{"formula": "TiNb2Ge", "sg": "Cmcm, no. 63", "xc": "LDA (VWN)", "remark": "doubtful: it includes the strain energy of another functional's geometry", "mixing energy relative to Ti3Ge and Nb3Ge in the Cmcm structure [meV per atom]": 45.41}